First-principles data

Formula; Space group; Case; Theory; Calculated E_gap (HOMO-LUMO) [eV]
AsBr2RbSn2; P-6m2, No. 187; neutral tin self-interstitial, 24-atom cell; DFT-PBE; 0.000
NaCl-type strontium telluride; -; mercury incorporated on the strontium sublattice, 1 in 16; HSE06@PBE; 1.252
ordered Mg0.25Cd0.5Zn0.25Se; R3m, No. 160; arsenic incorporated on the selenium sublattice (next to 3 Cd and 1 Mg), 25% As; hybrid DFT (HSE06); 0.000
ordered YSc0.5Al0.5N2; R3m, No. 160; -; DFT-PBEsol; 0.163
η-NRu2Zr4; -; neutral ruthenium self-interstitial, 28-atom cell; AM05; 0.000